Within PET-OMat-S (machine-learned potential), Zr3Fe2Cu [P4/mmm] is found to have an average volume per atom of 16.4 Å3/atom. Within r2SCAN meta-GGA, the (11-20) surface of CoPt2Pd [R-3m] (6.8 Å film) is found to have a magnetic moment per atom of 0.83 μB per atom. Within DFT (PBEsol), As substituting for Al in NiAs-type AlP [P63/mmc] (1 in 18) is found to have a DOS within ~0.4 eV of EF of 0.187 states/eV per atom. The (110) surface of Pd2Au2Cu [C2/m] (3.5 Å film) was studied in HSE06 hybrid DFT (remark: doubtful: it includes the strain energy of another functional's geometry), where its surface energy σ equals 1.30 J/m^2. Within DD-RSH-CAM, Al-site Pt in α-Al2O3 [R-3c] (1 in 16) is found to have a calculated E_LUMO − E_HOMO of 4.047 eV, a total magnetic moment per cell of 1 μ_B and a maximum local spin moment of 0.592 μ_B. Zn-site Mn (site 1 of 2) in ordered Mg0.4Cd0.2Zn0.4O [Imm2] (1 in 10) was studied in r2SCAN meta-GGA (remark: doubtful), where its calculated largest energy gap near the Fermi level equals 0.571 eV. The (001) surface of PdCu2 [I4/mmm] (13.4 Å film) was studied in DFT (PBEsol), where its WF equals 4.55 eV. Within optB88-vdW, La substituting for Ba (12-fold site) in Ba8Sr6Ir [R-3] (1 in 16) is found to have a DOS within ~0.4 eV of EF of 1.141 states/eV per atom. The (101) surface of VMo4Ir5 [P4/mmm] (10.8 Å film) was studied in vdW-DF-cx, where its WF equals 4.04 eV. Within DFT-LDA, the (11-20) surface of LaZnAsN [P63mc] (8.0 Å film) is found to have a DOS within ~0.2 eV of EF of 0.688 states/eV per atom. The (10-10) surface of ZrCu2Ga [P63/mmc] (10.8 Å film) was studied in HSE06 hybrid DFT, where its DOS within ~0.2 eV of EF equals 0.310 states/eV per atom. Mg4CeNdSi4 [I4/mmm] was studied in DFT (PBEsol), where its degree of spin polarisation around EF equals 58.14 % and its maximum local spin moment equals 3.269 μ_B. The (10-10) surface of Nb6FeAs2 [P-62m] (12.2 Å film) was studied in r2SCAN+rVV10, where its surface energy σ equals 2.05 J/m^2. Within HSE06 hybrid DFT, the (110) surface of Bi2SeO6 [Ccce] (10.7 Å film) is found to have an average distance from each atom to its closest neighbor of 1.873 Å, a separation of the film's two opposite outermost atomic planes of 10.48 Å and a min. internuclear distance of 1.612 Å. Within r2SCAN+rVV10, Ti2ZrMoSe6S2 [C2] is found to have a mass per unit volume of 5.128 g/cm³, an average distance from each atom to its closest neighbor of 2.517 Å, a cell length a of 12.18 Å, a lattice constant b of 7.103 Å, a unit cell dimension c of 6.145 Å and a ∠(a, c) of the conventional cell of 90.39 deg. The (001) surface of BaCa2Sn [Cmcm] (18.0 Å film) was studied in HSE06 hybrid DFT, where its WF equals 2.41 eV. Within r2SCAN meta-GGA, Ti4In9Hg [Pm] (middle pair) (remark: doubtful: the reference from which the result counts may be unsound) is found to have a pair interaction energy (negative = attractive) of -0.004 eV. In-site Cd (4-fold site) in Pd3In7 [Im-3m] (1 in 28) was studied in r2SCAN+rVV10 (remark: doubtful: it includes the strain energy of another functional's geometry), where its substitution energy E_sub equals 0.28 eV. Nb-site Zr (site 2 of 5) in TiNb5Al2C4 [P3m1] (1 in 20) was studied in HISS, where its DOS within ~0.4 eV of EF equals 0.251 states/eV per atom. The (111) surface of PuGe3 [Pm-3m] (4.8 Å film) was studied in PBEsol+SOC (remark: not the ground state), where its WF equals 3.49 eV. Within r2SCAN meta-GGA, the (010) surface of SrZn2F6 [C2/m] (4.0 Å film) is found to have an EA of 2.73 eV. Within HISS, Ba3RaF8 [Pm-3m] is found to have a bulk modulus K of 60 GPa. O-site N (site 4 of 4) in GdInO3 [P63cm] (1 in 18) was studied in HSE06 hybrid DFT, where its calculated E_LUMO − E_HOMO equals 2.435 eV, its total magnetic moment per cell equals 43 μ_B and its maximum local spin moment equals 6.868 μ_B. ordered Sn0.25Ge0.75 [R-3m] was studied in optB88-vdW, where its DOS within ~0.4 eV of EF equals 0.083 states/eV per atom.